Computed values

compound	symmetry	case	method	remark	result
Si	Fd-3m	shear plane (110), shear direction [001], remaining stresses zero	r²SCAN	not checked against measurements	shear strain (engineering) at peak stress 31.5 %
ZnInGaO4	R3m	zinc-site platinum	DD-RSH-CAM	-	zero-phonon line for electron capture in charge state +2 2.31 eV; Franck–Condon shift for electron capture at charge +2 1.18 eV; mean energy of the phonons coupled to electron capture by a center of charge +2 65 meV; lower-bound estimate of the Huang–Rhys parameter S for electron trapping in charge state +2 18.0; classical ΔE_b for nonradiative electron capture at charge +2 0.27 eV; E_em (radiative e⁻ capture, initial charge +2) 1.13 eV
Pt/1T-PtS2 monolayer with one upper-face S monovacancy (one Pt atom, no substrate)	-	relaxed adsorption configuration, approached from below	r2SCAN+rVV10	-	Q_B(Pt) 0.14 e; atomic moment of platinum by Hirshfeld analysis 0.00 μB; net spin moment 0 μB; shortest Pt–S distance d_min 2.15 Å; nearest-neighbour Pt-Pt distance 2.64 Å
[MoO2F2(OH)(H2O)]⁻ anion in water	-	octahedral, S = 0	ωB97M-V/SMD//B3LYP-D4 with 12 explicit outer waters	-	total charge on the outer waters from IAO population analysis -0.14 e
dissociation of adsorbed SiClCH3 into adsorbed CH3 and SiCl on Si-terminated ZrSi2(021) (lattice parameters c < a < b)	-	-	r2SCAN+rVV10//rev-vdW-DF2	the same calculation in rev-vdW-DF2 missed its lab check	activation energy from the adsorbed reactant 1.46 eV
aqueous conversion of [Ru(C2H6O2)(H2O)4]³⁺ (octahedral, doublet, ligand bound by 2 alcohol OH, protonated at coordinated alcohol O ×2) to [Ru(C2H6O2)(H2O)5]³⁺ (octahedral, doublet, ligand bound by 1 alcohol OH, protonated at alcohol O and coordinated alcohol O)	-	balanced by liquid water; ligand, in any protonation state: ethylene glycol	r2SCAN-D4/SMD//B3LYP-D4 with no outer waters	not checked against measurements	standard Gibbs free energy change at 25 °C -4.4 kJ/mol
amorphous 2:1:1 indium-gallium-zinc oxide	-	O atom (bonded to 2 In, 1 Ga and 1 Zn at 1.85 to 2.33 Å), quenched structure 5, no defects	LAK on r2SCAN geometries	such values missed their lab check; a learned potential made the glass	¹⁷O NMR quadrupolar coupling parameter C_Q -1.63 MHz
amorphous Ga-Zn mixed oxide with a molar Ga-to-Zn ratio of 1:5	-	O atom (bonded to 4 Zn at 1.95 to 2.04 Å), quenched structure 1, no defects	LAK on r2SCAN geometries	such values missed their lab check; a learned potential made the glass	¹⁷O NMR quadrupolar coupling parameter C_Q 1.80 MHz
β-Ga2O3	-	gallium-site aluminum, 4i lattice site, nearest-neighbour shell of 4 O atoms, mean separation 1.85 Å	r²SCAN	-	Q_Bader(Al), q = 0 2.57 e
*Si2Cl6 → *SiCl2SiCl3 + *Cl on NiSi2(111) (Si-terminated)	-	-	optB88-vdW//rev-vdW-DF2	not checked against measurements	Δ_rE for separately adsorbed species -1.06 eV
uncovered amorphous Al2O3 surface	-	ligand transfer O* + BF3 → O-BF2* + F*, which hands F to a top Al atom (originally bonded to 3 O), lateral cell area of 1.11 nm²	RPBE//r2SCAN+rVV10	not checked against measurements; one patch of a glass that a learned potential made	adsorption energy of the reactant in the initial state, negative when bound -0.98 eV; energy of the product relative to the separated reactants -1.75 eV
the reaction SiCl2OCH(CH2N(CH3)2)(CH3)* → SiClOCH(CH2N(CH3)2)(CH3)* + Cl* on Ni/Si-terminated NiSi(010) (axes b < a < c)	-	-	harmonic transition-state theory on rev-vdW-DF2	this method missed its lab check on barriers; the surface itself rearranges	log₁₀ of the forward rate constant k_f (s⁻¹) at 200 °C 6.8; log₁₀ of the forward rate constant k_f (s⁻¹) at 300 °C 7.9; log₁₀ of the forward rate constant k_f (s⁻¹) at 400 °C 8.7; base-10 logarithm of the per-site reverse rate constant in s⁻¹ at 300 °C and unit coverages 6.1
amorphous In-Ga oxide (In:Ga = 1:1)	-	In atom (bonded to 6 O at 2.08 to 2.31 Å), defect-free, quenched sample 3	HSE06 on r2SCAN geometries	such values missed their lab check, which had only other elements; a learned potential made the glass	¹¹⁵In quadrupolar coupling constant C_Q -156 MHz
hydrogenated amorphous silicon nitride (a-SiN:H, 20 at.% H, Si44N62H26 supercell)	-	reaction Si-N + HBr → Si-Br + H-N of one molecule with one Si-N bond, one Si–N bond (1.74 Å, chosen for a low saddle-point energy), Si under attack 4-fold coordinated by N, leaving N shared by 1 H and 2 Si at 115° and 124° to the bond	r2SCAN on r2SCAN+rVV10 geometries	the same calculation in r2SCAN+rVV10 missed its lab check on reaction energies; the glass is a bond-switching model; the molecule falls apart with no barrier; the attacked bond doesn't fully break; includes a lasting rearrangement of the glass	E(product) − E(empty glass) − E(free molecule) -0.14 eV
gas-phase ion-pair formation e⁻ + In(NEtMe)2 → In(NEtMe)⁻ + NEtMe⁺ (rearranged) + e⁻	-	-	ωB97M-V//ωB97X-D3(BJ)	not checked against measurements	thermochemical threshold E_th(0 K) 5.73 eV
Sc3Cu4Ge4	Immm	r2SCAN structure, axes a < b < c	HSE	-	areal ballistic conductance for transport normal to the (001) plane 0.180 ×10¹⁵ S/m²; areal ballistic conductance for transport normal to the (100) plane 0.293 ×10¹⁵ S/m²; areal ballistic conductance for transport normal to the (010) plane 0.244 ×10¹⁵ S/m²; areal ballistic conductance for transport normal to the (110) plane 0.295 ×10¹⁵ S/m²; areal ballistic conductance for transport normal to the (101) plane 0.288 ×10¹⁵ S/m²; areal ballistic conductance for transport normal to the (011) plane 0.242 ×10¹⁵ S/m²